crystal & case & functional & remark & (+4/+3) charge transition level above the VBM of amorphous Si₃N₄ [eV] \\
\hline
interstitial Si near the interface of SiO2 on Si3N4 & 6.6 Å into the amorphous Si3N4 from interface 2, bonded to 4 N at charge +4, bonded to 1 H + 2 N + 1 Si at charge -2 & HISS & one site in one model; a metastable level in HSE06; includes a wider rearrangement of the stack; its rebonding leaves an atom further out short of a bond; the defect moves or rebonds away from this site; not converged with the cell's size; the same calculation in HSE06 missed its lab check & 1.62 \\